{"compound": "Bi4O3(BO3)2", "space_group": "P21/c", "method": "r2SCANh", "total (electronic + ionic) dielectric constant": 59.4}
{"compound": "corundum-type Mg4Ta2O9", "method": "DFT-r2SCAN", "total (electronic + ionic) dielectric constant": 11.9, "observed": "static permittivity = 11.5 (ceramic, at microwave frequency)"}
{"compound": "zinc-blende GaSb", "space_group": "F-43m", "method": "HSEsol", "total (electronic + ionic) dielectric constant": 14.9, "observed": "static permittivity = 15.7 (300 K)"}
{"compound": "Sr(N3)2", "space_group": "Fddd", "method": "r2SCAN+rVV10", "total (electronic + ionic) dielectric constant": 6.0, "observed": "static permittivity = 8.3"}